r2SCAN+rVV10 predicts that an isolated sheet of rhombohedral SnBiSbTe4 [R-3m, no. 166] (layer number N = 1) (remark: doubtful) has an electron affinity of 4.2 eV. r²SCAN predicts that the (11-20) surface of VSiC2 [P3m1] (4.7 Å film) (remark: doubtful: it includes the strain energy of another functional's geometry) has a surface energy of 2.4 J/m2. GGA-PBEsol predicts that HfTiO4 [P21212] has a lattice constant a of 4.705 Å, a lattice constant b of 5.080 Å, a lattice constant c of 5.627 Å, a density of 7.168 g/cm³, a mean distance to the nearest neighbour of 1.960 Å and a shortest distance between two atoms of 1.898 Å. Experiment gives HfTiO4 (Pbcn) a density of 7.21 g/cm³. GGA-PBEsol predicts that the (11-20) surface of Ti2CS [P63/mmc] (7.9 Å film) has a density of states within about 0.2 eV of the Fermi level of 0.488 states/eV per atom. GGA-PBEsol predicts that the (0001) face of α-Co [P63/mmc, no. 194] (17.8 Å slab) has a density of states within about 0.2 eV of the Fermi level of 0.859 states/eV per atom, a spin polarisation near the Fermi level of -63.92 % and a largest spin moment on one atom of 1.685 μB. SevenNet-0 (machine-learned potential) predicts that the (0001) face of beta-Sn3N4 (3.4 Å slab) has a surface energy of 0.8 J/m2. HSE06+D3(BJ) gives trigonal AlGa5P6 [P31m, no. 157] a calculated band gap of 2.2 eV. r²SCAN predicts that a neutral Pd vacancy defect (VPd) in Cu3Au-type PdAu3 (palladium-rich, 32 atoms/cell) (remark: doubtful: it includes the strain energy of another functional's geometry) has a defect formation energy of 1.0 eV. GGA-PBE gives a sheet of BiSbTe3 a lattice constant a of 4.366 Å, a lattice constant b of 7.575 Å and a height between the outermost atoms of 7.509 Å. LDA predicts that the (11-20) face of rhombohedral NiCu3 [R-3m, no. 166] (7.4 Å slab) has a surface energy of 2.4 J/m2. LDA predicts that the (001) surface of orthorhombic PtSi [Pnma] (11.8 Å film) has a work function of 4.8 eV. Experiment gives PtSi (Pnma) a work function of 4.97 eV. GGA-PBEsol predicts that the (11-20) surface of Pb2CGe [R3m] (6.2 Å film) (remark: doubtful: it includes the strain energy of another functional's geometry) has a surface energy of -0.2 J/m2. GGA-PBEsol gives rhombohedral ordered PbSe0.2Te0.8 [R-3m, no. 166] a lowest optical phonon at the zone centre (negative if imaginary) of 31.64 cm⁻¹. GGA-PBEsol predicts that the (110) surface of Fe2CoCu [Pmmm] (6.2 Å film) has a work function of 4.8 eV. PBE+D3+SOC predicts that tetragonal ordered Cs0.5K0.5Cl [P4/mmm, no. 123] has a calculated band gap of 4.6 eV. SevenNet-l3i5 (machine-learned potential) gives La substituting for Ti in 1T-TiSe2 [P-3m1] (1 in 9) (remark: doubtful: it includes the strain energy of another functional's geometry) a substitution energy of -0.1 eV. GGA-PBE gives the (11-20) face of hexagonal TiCu [P-6m2, no. 187] (4.1 Å slab) a surface energy of 1.5 J/m2. GGA-PBEsol predicts that tetragonal ordered Mg0.25Cd0.5Zn0.25S [I-4, no. 82] has a hole mass (harmonic mean over directions) of 0.401 m_e. LDA gives an isolated sheet of monoclinic BiTaS2Se2 [Cm, no. 8] (2 ML) a density of states within about 0.2 eV of the Fermi level of 0.237 states/eV per atom. PET-OMAD-S (machine-learned potential) gives a neutral Si vacancy defect (VSi) (next to 2 Nb, 4 Pt and 2 Si) in orthorhombic NbPt2Si3 [Pmc21, no. 26] (24-atom cell, μ_i = μ_i(pure element)) a defect formation energy of 3.0 eV. GGA-PBE predicts that the (1 1 0) face of tetragonal SiS2 [I-42d, no. 122] (7.6 Å slab) (remark: doubtful: it includes the strain energy of another functional's geometry) has a surface energy of 0.6 J/m2. optB86b-vdW predicts that the (1 0 0) face of orthorhombic ZrNiSi2 [Pmn21, no. 31] (7.7 Å slab) has a density of states within about 0.2 eV of the Fermi level of 0.343 states/eV per atom. GGA-PBEsol predicts that trigonal Ge5Si2C [P3m1, no. 156] has a lattice constant a of 3.763 Å, a lattice constant c of 12.54 Å, a density of 4.654 g/cm³, a mean distance to the nearest neighbour of 2.269 Å and a shortest distance between two atoms of 2.036 Å. GGA-PBEsol predicts that a neutral Zr vacancy (next to 2 C and 4 N) in Zr4CN3 [Pm-3m] (32-atom cell) has a density of states within about 0.4 eV of the Fermi level of 0.256 states/eV per atom.